DFT results

MgZrRhZn (#216), Cd_Mg defect, 1/8 substitution by PET-OMat-S (machine-learned potential) → substitution energy 0.44 eV
Zn₂Ga (#139), In_Ga defect, 1/9 substitution by SevenNet-l3i5 (machine-learned potential) → substitution energy 0.23 eV
Si₁₁C (#156), B_C defect, 1/4 substitution by PET-OMAD-S (machine-learned potential) → substitution energy -0.98 eV
Hf₂Ni₉Al (#123), Au_Ni defect (site 3 of 4), 1/36 substitution by r2SCAN → substitution energy 0.33 eV